First-principles data

crystal & symmetry & system & method & remark & result \\
\hline
GaAl₃P₄ & P-43m & substitutional Mo impurity at the Ga site, chemically ordered alloy, elemental reservoirs (Δμi = 0 for all species) & r2SCAN with HSE06 band edges & not checked against measurements & formation energy with Fermi level in mid gap 2.43 eV; most stable charge with Fermi level in mid gap 1 e \\
Si dangling bond (backed by two C and one O) with added H near the interface of SiO2 on 3C-SiC(001) & - & 0.8 Å into the 3C-SiC from interface 2 & HSE & one site in one model; a lower structure may be missing; this method missed its lab check & binding energy (positive if bound) relative to a free H atom (charge 0 before and after) 3.39 eV; binding energy (positive if bound) relative to a free H atom (Fermi level at the VBM of 3C-SiC) 1.53 eV; binding energy (positive if bound) relative to a free H atom (Fermi level at mid-gap of 3C-SiC) 2.65 eV; binding energy (positive if bound) relative to a free H atom (Fermi level at the CBM of 3C-SiC) 3.39 eV \\